Calculated properties

Ba₅GaSi₂ (Fmmm, No. 69), potassium substitutional on barium (13-fold site), 1 out of 20
functional: r2SCAN+SOC
density of electronic states g(E) within roughly 0.4 eV on either side of the Fermi level: 0.849 states/eV per atom

Cl₆Li₂Te (P3̄1m, No. 162), two-dimensional (2D) nanosheet, 2-layer stack
functional: rVV10
IP: 7.57 eV

Ni₄Ti₃ (R3̄, No. 148), silicon substitutional on titanium, 1 out of 12
functional: r²SCAN
energy of substitution: -0.44 eV

CrN₃TaTi₂ (C2/m, No. 12)
functional: HSE06
computed band gap E_g: 0.00 eV

Ga₄PtRh (P4/mmm, No. 123), lead substitutional on gallium, 1 out of 16
functional: GGA-PBEsol
energy of substitution: 1.23 eV

Al₅Fe (Pmma, No. 51)
functional: GGA-PBEsol
K_0: 104 GPa

Fe7Co2PtNi4 (P2/m), Cu substituting for Co, 1 in 4
functional: r²SCAN
density of electronic states g(E) within roughly 0.4 eV on either side of the Fermi level: 0.663 states/eV per atom
spin polarisation of the electronic states near the Fermi level: -60.39 %
M_tot per cell: 52.09 μ_B
maximum atom-resolved spin moment: 3.068 μ_B

Mn₂VZn (P4/mmm, No. 123), (110) slab, d_slab = 4.1 Å
functional: GGA-PBEsol
remark: doubtful
computed band gap E_g: 0.00 eV

Sb₄Sc₅Se (Immm, No. 71), (001) slab, d_slab = 10.1 Å
functional: GGA-PBEsol
E_surf: 1.20 J m-2

Fe₇Mn (Cmmm, No. 65), (100) slab, d_slab = 5.6 Å
functional: r²SCAN
net spin moment: 3.07 μB/atom

Ge₂NiSr (R3̄m, No. 166)
functional: MACE-MPA-0 (machine-learned potential)
E_form: -0.51 eV atom⁻¹

Ru2RhAl3 (P4/mmm), neutral Ru vacancy, 24-atom cell
functional: HSE06
density of electronic states g(E) within roughly 0.4 eV on either side of the Fermi level: 0.317 states/eV per atom

SrSbAsO6 (P312)
functional: SCAN+rVV10
remark: doubtful
hole effective mass (harmonic mean over directions): 4.399 m₀

Mg2SnSiN4 (P2221)
functional: GGA-PBEsol
K_0: 151 GPa

Ir₃Ru₃V₂ (P6̄m2, No. 187), platinum substitutional on iridium, 1 out of 9
functional: r²SCAN
density of electronic states g(E) within roughly 0.4 eV on either side of the Fermi level: 0.978 states/eV per atom

FeSi (Pm-3m)
functional: PBEsol+DMFT
largest long-lived d-shell local moment in the paramagnetic state: 0.118 μ_B
max. d-shell μ_inst: 1.553 μ_B
quasiparticle mass enhancement: 1.298